First-principles data

- bixbyite In2O3, Be substitutional on In, Be_In with charge -1, C2 host site, relaxed off-site configuration, phonon scattering by free carriers ignored: r2SCAN + T-matrix and Boltzmann transport (remark: this method missed its lab check on dopants that give free carriers; the defect's scattering is probably a little low) threshold defect concentration (lowering the lattice thermal conductivity at 300 K by 10%) 5.5e+19 cm⁻³
- substitutional hydrogen on an oxygen site (H_O) in amorphous InGaZnO4, defect charge -1, H bridging two Zn at 1.61 and 1.65 Å, H to nearest O 2.50 Å: DFT-r2SCAN (remark: a learned potential made the glass; this method's wavenumbers just missed their lab check) highest harmonic wavenumber of H 1823 cm-1, Bader charge of H -0.42 e
- OH-terminated amorphous Al2O3 (7.2 OH nm⁻²), reaction Ru(tmm)(CO)3 → Ru(tmm)(CO)2* + CO (Ru(tmm)(CO)3 = tricarbonyl(trimethylenemethane)ruthenium) at a full inhibitor layer of bis(dimethylamino)dimethylsilane (bound by SiMe2(NMe2)2 + H* → SiC4H12N* + C2H7N; 1.8 per nm²), less one molecule per cell,, 1.11 nm² periodic slab model: HSE06-D3(BJ)//r2SCAN+rVV10 (remark: not checked against measurements; an unconfirmed saddle; one patch of a glass that a learned potential made; the slab has a lower form) transition-state energy (relative to the separated reactants) 0.84 eV, activation barrier (from the adsorbed state) 1.69 eV, shift of the transition-state energy by the inhibitor (inhibited less uninhibited surface, each at its best site) 0.09 eV
- reaction Ru(dmpd)2(g) + 3/2 (CH3)3CNH2(g) → Ru(s) + 37/4 C2H4(g) + 3/2 HCN(g), dmpd: 2,4-dimethylpentadienyl: optB88-vdW//rev-vdW-DF2 (remark: this method missed its lab check, putting depositions too far uphill) electronic reaction energy 8.21 eV, reaction free energy with each gas at 1 bar (200 °C) 0.81 eV, reaction free energy with each gas at 1 bar (300 °C) -0.57 eV, reaction free energy with each gas at 1 bar (400 °C) -1.93 eV
- surface reaction CH3OH_ads → CH3_ads + OH_ads at the Ni/Si-terminated (111) surface of NiSi: rev-vdW-DF2 (remark: this method missed its lab check) activation barrier from the adsorbed reactant 0.87 eV, energy of the transition state relative to the gas-phase reactant 0.02 eV
- monoclinic HfO2 (P21/c), Co on Hf's site, net spin 4 μB at charge -1 and 3 μB at charge -2: DFT-HSE06 (remark: from an extrapolated curve; such barriers missed their lab check, and real ones can be far lower) classical capture barrier from the configuration-coordinate curves (electron capture at charge -1) 1.69 eV
- Si-terminated IrSi(011) slab (axes b < a < c) carrying adsorbed Ir(CH2CHCH2)2: RPBE//rev-vdW-DF2 (remark: the same calculation in rev-vdW-DF2 missed its lab check) formation energy (against Ir(s), CH4(g) and H2(g)) 6.82 eV
- CaRu2As2 (I4/mmm): DFT-r2SCAN lattice constant a 4.179 Å, lattice constant c 10.365 Å
- Langmuir–Hinshelwood step F* + SiH4* → SiH3* + HF* over silicon-terminated C49-TiSi2(021) (a < c < b cell): optB88-vdW//rev-vdW-DF2 (remark: the same calculation in rev-vdW-DF2 missed its lab check; a lower path, on which other bonds change too, may exist) activation barrier from the separately adsorbed reactants 1.46 eV
- RuSi (Pm-3m), Ru-on-Si antisite: DFT-r2SCAN relaxation volume (108-site supercell) 3.3 Å³, Bader charge of the antisite Ru atom -0.06 e
- polar o-phase (Pca21) Hf0.5Zr0.5O2 (111) film with 5 layers of metal ions and vacuum on both sides, polar axis c, Hf and Zr in alternate planes, in-plane lattice relaxed, with areas as cut, bare: r2SCAN+rVV10 (remark: not checked against measurements; includes the effect of the field from its faces' net charge) energy gained by relaxing the in-plane lattice 9.8 meV per cation
- the gas-phase dissociative ionization e⁻ + Ti(NEtMe)2 → Ti(NEtMe) + NEtMe⁺ (rearranged) + 2 e⁻: PBE0-D3(BJ)//ωB97X-D3(BJ) (remark: not checked against measurements; a ground state's spin is unsure) thermochemical threshold energy at 0 K 8.73 eV
- aqueous protolysis reaction [Ru(NH2OH)2(H2O)4]³⁺ ⇄ [Ru(NH2OH)2(OH)(H2O)3]²⁺ + H⁺, ligand, in any protonation state: hydroxylamine: LC-ωPBE-D3(BJ)/SMD//B3LYP-D4 with no outer waters and a literature proton hydration energy (remark: the same calculation in ωB97M-V/SMD missed its lab check; the method's mean absolute error on like measurements is 4.1 log units) pKa at 25 °C -4.7
- intermediate in the aqueous cleavage of the Ta-N bond of TaO(OH)2-NHTaO(OH)2 (a cluster model of the oxidised surface of a nitride of Ta) by HF, 3 further explicit waters, etchant at 1 mol/L, a path on which the metal first binds the new group; at this point: with the bond whole and a new group other than water on the metal: B3LYP-D4/C-PCM Ta-N distance (bond to the leaving group) 2.109 Å, Ta-F distance (new bond) 1.979 Å, angle between the new bond and the bond to the leaving group 81 degrees
- Nb–N bond breaking by HF2⁻(aq) in the NbO(OH)2-NHNbO(OH)2 cluster model of an oxidized Nb nitride surface, plus 3 explicit H2O, etchant conc. 1 M, route beginning with attachment of the incoming group to the metal: r2SCAN-D4/SMD//B3LYP-D4 (remark: this method missed its lab check; no saddle was found, so a constrained structure stands in for it; includes the metal's uptake of water; the metal may hold too few waters; forms with a further bridge, which can be much lower, were left out) Gibbs energy of the third transition state relative to the separated reactants (Nb-N breaks, 25 °C) -91.7 kJ/mol
- w-GaN:Sc with Sc at 41.7% of cation sites, (0001) film, 0% epitaxial strain, one Ga28Sc20N48 SQS supercell: DFT (LDA) (remark: not checked against measurements) longitudinal sound speed along c at open circuit 6.77 km/s
- methylated amorphous SiO2 with 2.8 × 10¹⁴ Si-CH3/cm² and 1.4 × 10¹⁴ OH/cm² (SiOCH model), bis(diethylamino)silane adsorbed, A = 1.45 nm², P = 10 Pa: transition-state theory on HSE06-D3(BJ)//r2SCAN+rVV10 (remark: not checked against measurements; one patch of a glass that a learned potential made; the slab may have a lower form) log10 of the equilibrium fractional coverage by the intact molecule, ignoring reactions (250 °C) -5.7
- HCOOH on free-standing monolayer MoS2 with 1/16 of the top-layer S atoms removed, molecularly adsorbed at 0.72 per nm²: r2SCAN+rVV10 (remark: not checked against measurements) adsorption energy (negative if bound) -0.34 eV
- amorphous Si3N4 functionalized with NH2 (4.3/nm²) and NH (4.3/nm²), etch step (*N)3SiF + HF(g) → (*N)2SiF2 + *NH (HF breaking the Si-N back bond), at the Si atom initially bonded to one F (1.61 Å) and three N (1.74, 1.74, 1.75 Å), 1.75 Å bond cleaved, 1.16 nm² surface cell: transition-state theory on r2SCAN+rVV10 (remark: this method missed its lab check on barriers; its edge-sharing tetrahedra may be unusually reactive; one patch of a glass that a learned potential made; one site of one small amorphous model; the surface is metastable, as it has a lower form) log10 of the rate of crossing the barrier in s⁻¹ (from the gas at 1 Torr, per free site, 250 °C) -8.6, log10 of the rate of crossing the barrier in s⁻¹ (from the gas at 1 Torr, per free site, 600 °C) -4.2, log10 of the rate constant of crossing the barrier in s⁻¹ (from the adsorbed state, 25 °C) -17.9, log10 of the rate constant of crossing the barrier in s⁻¹ (from the adsorbed state, 250 °C) -5.1, log10 of the rate constant of crossing the barrier in s⁻¹ (from the adsorbed state, 600 °C) 1.8
- CH3Br/Mo3Si(110) (Si-terminated): optB88-vdW//rev-vdW-DF2 (remark: the same calculation in rev-vdW-DF2 missed its lab check on binding energies) harmonic free energy of adsorption at 10 Pa (200 °C) 0.50 eV, harmonic free energy of adsorption at 10 Pa (300 °C) 0.72 eV, harmonic free energy of adsorption at 10 Pa (400 °C) 0.93 eV
- non-crystalline NiSi2, melt-quench model: LDA on PBEsol geometries (remark: a learned potential made the glass) density of states at the Fermi level 0.34 states/(eV atom), energy above the Fm-3m crystal 0.250 eV/atom
- amorphous In-Ga oxide (In:Ga = 1:1), O atom (neighbours Ga at 1.89 Å (which has 4 O), Ga at 1.92 Å (5 O), Ga at 2.08 Å (5 O), In at 2.30 Å (6 O); 2.45 Å from the defect) at an O vacancy holding two H (charge 0; as two H on metals; the missing O was bonded to 1 In and 2 Ga; nearest metals Ga at 1.9 Å, Ga at 2.0 Å, In at 2.2 Å, In at 3.2 Å and Ga at 3.2 Å): LAK on r2SCAN geometries (remark: such values missed their lab check; a learned potential made the glass; the sign means little, as η is near 1) quadrupole coupling C_Q of ¹⁷O -2.87 MHz, field-gradient asymmetry η 0.92
- LuMo6Se8 Chevrel phase, relaxed using the r2SCAN functional: DFT-PBEsol ballistic conductance per area (across the (0001) plane) 0.232 ×10¹⁵ S/m², ballistic conductance per area (across the (10-10) plane) 0.0982 ×10¹⁵ S/m², ballistic conductance per area (across the (11-20) plane) 0.0989 ×10¹⁵ S/m², ballistic conductance per area (across the (10-11) plane) 0.151 ×10¹⁵ S/m²
- gaseous WCl4Br, name: bromotetrachlorotungsten: ωB97M-V//ωB97X-D3(BJ) (remark: not checked against measurements; far from the other functionals) vertical ionization energy 8.89 eV
- Ir(111)/Si-terminated 3C-SiC(111) coincidence interface containing P, substitutional at the most loosely packed Ir site, 0.77 nm² per solute, 4:3 supercell matching, rotation 30°, in-plane strain in SiC of 1.9% and 1.9%: DFT-r2SCAN (remark: not checked against measurements; an idealized interface, with no sites tried inside the SiC) segregation energy from a substitutional site in bulk Ir (negative if bound) -1.48 eV
- elementary step CH3N(CH)CHCN(CH2)CH3* + * → CH3N(C)CHCN(CH2)CH3* + H* on Co(0001): RPBE//rev-vdW-DF2 (remark: not checked against measurements) reaction energy (each species adsorbed separately) -0.57 eV
- the aqueous oxidation of the Si-H bond of SiH(GeH3)2-H (a cluster model of SiGe) by H2O2, 3 further explicit waters, etchant at 1 mol/L, multistep oxidation: ωB97M-V/C-PCM//B3LYP-D4 (remark: this method missed its lab check; the change with temperature is unreliable) log10 of the Eyring rate per bond in s⁻¹ (80 °C, 1 mol/L of etchant) -10.3
- the fourth transition state in the aqueous cleavage of the Si-N bond of SiH2(NH2)-NHSiH3 (a cluster model of hydrogen-rich nitride or polysilazane) by water (helped by H3PO4), 3 further explicit waters, etchant at 1 mol/L, associative path; at this point: H transfer: ωB97M-V/SMD//B3LYP-D4 Si-N Wiberg bond order (bond to the leaving group) 0.46, intrinsic atomic orbital charge on the central Si 1.24 e, intrinsic atomic orbital charge on the leaving N -0.93 e
- Nb_Zr in free-standing monolayer 1T-ZrSe2: rev-vdW-DF2 (remark: depends on the cell's size; such values missed their lab check) transition level above valence band (-1/-2) 0.76 eV, transition level below conduction band (-1/-2) -0.31 eV, transition level relative to the vacuum level (-1/-2) -5.00 eV
- gas-phase ion-pair formation e⁻ + n-Si4H10 → SiH3SiH2SiH2SiH2⁺ (rearranged) + H⁻ + e⁻, parent molecule: tetrasilane: r2SCAN-D4//ωB97X-D3(BJ) (remark: not checked against measurements) thermochemical threshold energy at 0 K 9.46 eV
- F occupying the oxygen site in amorphous 10:1:1 In-Ga-Zn oxide, at the oxygen site with four indium nearest neighbours at 2.09, 2.15, 2.26 and 2.42 Å prior to defect formation: DFT-HSE06 (remark: a learned potential made the glass; not checked against measurements; one site in one model) reaction energy of filling the O vacancy (negative if favourable) (from ½F2, charge 0 when empty and +1 when filled, Fermi level at the conduction band minimum) -4.48 eV, reaction energy of filling the O vacancy (negative if favourable) (from ½F2, charge +2 when empty and +1 when filled, Fermi level at the conduction band minimum) -4.26 eV
- oxidation of the In–As bond in the InAs cluster model In(OH)2(H2O)-AsH2 by HO2⁻ in water, with 3 extra water molecules treated explicitly, 1 mol L⁻¹ etchant, oxidation via a multistep mechanism: LC-ωPBE-D3(BJ)/SMD//B3LYP-D4 (remark: this method missed its lab check; includes the metal's uptake of water; the metal may hold too few waters) Gibbs energy of the reactant complex relative to the separated reactants (25 °C) -37.9 kJ/mol, Gibbs energy of the first transition state relative to the separated reactants (As-O forms and O-O breaks, 25 °C) 92.6 kJ/mol, Gibbs energy of the intermediate relative to the separated reactants (with the bond whole and no new group other than water on the metal after the oxidant has split, 25 °C) -289.8 kJ/mol, Gibbs energy of the second transition state relative to the separated reactants (In-As breaks, 25 °C) -275.5 kJ/mol, Gibbs energy of the product complex relative to the separated reactants (25 °C) -309.8 kJ/mol